According to PET-MAD-S 1.6 (machine-learned potential), a neutral Se-on-Sn antisite (site 3 of 3) in ZrSn3S5Se3 in P3m1 (36-atom cell, from the pure elements) (remark: doubtful: it includes the strain energy of another functional's geometry) has a formation energy of 2.1 eV.

At the HSE level, the (010) face of monoclinic lithium niobium oxide (Li2NbO3) in C2/m, no. 12 (8.8 Å film) shows a calculated direct gap E_g,dir of 2.723 eV.

According to r²SCAN, the (001) face of orthorhombic Mg2GeO4 (magnesium orthogermanate) in Fddd, no. 70 (8.1 Å film) has an ionization potential (IP) of 7.0 eV.

At the GGA-PBEsol level, a neutral vacant Pd site (site 4 of 4) in tetragonal Ta-Pd-Ga compound TaPd9Ga2 in P4/mmm, no. 123 (48-atom cell, from the pure elements) shows a formation energy of 1.9 eV.

According to GGA-PBEsol, monoclinic Mg-In-Ga compound Mg4In3Ga2 in C2/m, no. 12 has a mean atomic volume of 21 Å^3/atom.

At the SCAN+rVV10 level, a 2D sheet of orthorhombic SiTe (silicon monotelluride) in Cmc21, no. 36 (2 layers) shows an ionization potential (IP) of 4.7 eV.

At the SOGGA level, the (11-20) surface of Ti4C2PSe in P-6m2 (8.0 Å film) shows an electronic DOS in a window of about ±0.2 eV centered on the Fermi energy of 0.475 states/eV per atom.

At the r2SCAN+D3(BJ) level, neutral antisite Se on the Te sublattice (site 3 of 3) in triclinic Sb2SeTe2 in P-1, no. 2 (30-atom cell) shows a mean radial shift ⟨Δr⟩ of the defect's first neighbours (negative if inward) of -0.080 angstrom and a largest displacement of a host atom of 0.125 angstrom.